Calculated properties

RuO₂/InAs(001) interface | r²SCAN | areal energy density of the interface: -0.82 J/m^2
BaTiO₃(112̄0) [R3m]/Ba₂SnO₄(001) [I4/mmm] junction | r²SCAN+rVV10 | ideal work of separation: 0.54 J/m^2 | shortest distance across the interface: 2.67 angstrom | interfacial dipole energy: 1.02 eV
LuIr₂(110) [Fd3̄m]/CaTiO₃(100) [Pnma] junction | r²SCAN+rVV10 | shortest distance across the interface: 2.06 angstrom | interfacial dipole energy: -0.23 eV
Pd substituting for Ni at the type-B NiSi₂(111)/Si(111) interface, 1.95×10¹⁴/cm² | HSE (remark: another sort of site lies lower; an idealized interface; the same calculation in r2SCAN failed its lab check) | segregation energy from bulk NiSi₂: -0.24 eV | n-SBH shift relative to the undoped interface: -0.04 eV
film of In(101) on YF₃(001) (β-YF3 structure) | r²SCAN+rVV10 with HSE06 band edges | n-type Schottky barrier: 3.92 eV
Pca21 ZrO2(100) on Cmc21 Si2N2O(110) | r²SCAN+rVV10 | ideal work of separation: 2.73 J/m^2 | shortest distance across the interface: 1.66 angstrom | interfacial dipole energy: -0.63 eV
Nb₃Sn(110) [Pm3̄n]/InSb(110) [F4̄3m] junction | r²SCAN+rVV10 | shortest distance across the interface: 2.74 angstrom | interfacial dipole energy: -0.43 eV
ZrSi(001) [Cmcm]/BaGeF₆(011̄2) [R3̄m] junction | r²SCAN+rVV10 | shortest distance across the interface: 2.22 angstrom | interfacial dipole energy: 0.29 eV
monolayer MoSe2 on RhTe2 | r²SCAN+rVV10 with HSE06 band edges (remark: this method failed a lab check: a barrier's change between two contacts, against spectra) | n-type Schottky barrier: 1.012 eV | p-type Schottky barrier: 0.793 eV
Co₂AlSi₂(0001) [P3̄m1] on top of KBiS₂(112̄0) [R3̄m] | r²SCAN+rVV10 with HSE06 band edges (remark: this method failed a lab check: a barrier's change between two metals on one substrate) | p-type Schottky barrier: 1.38 eV
Au(110) [Fm3̄m] on top of Ba₂In₂O₅(100) [Ima2] | r²SCAN+rVV10 with HSE06 band edges (remark: this method failed a lab check: a barrier's change between two metals on one substrate) | n-type Schottky barrier: 1.29 eV | p-type Schottky barrier: 0.89 eV
Lu₅Si₃/4H-SiC(0001) interface | r²SCAN with HSE06 band edges (remark: this method failed its lab check) | n-type Schottky barrier: 1.37 eV | p-type Schottky barrier: 1.76 eV
Co₃Tc on a ZrO₂ substrate | r²SCAN (remark: a learned potential made the glass; this method failed a lab check: effective work function on HfO₂) | effective metal work function: 4.406 eV
AlInP₂(100) [P4̄m2] [zincblende (110)] on top of Xe(100) [Fm3̄m] | r²SCAN+rVV10 with HSE06 band edges | hole barrier from AlInP₂ into Xe: 2.59 eV | electron barrier from Xe into AlInP₂: -2.19 eV
Pt/GaP(001) interface | r²SCAN | areal energy density of the interface: -0.67 J/m^2
Bi₄Se₃(0001) [R3̄m]/SmSF(001) [P4/nmm] junction | r²SCAN+rVV10 (remark: this method failed a lab check: work of separation) | ideal work of separation: 0.39 J/m^2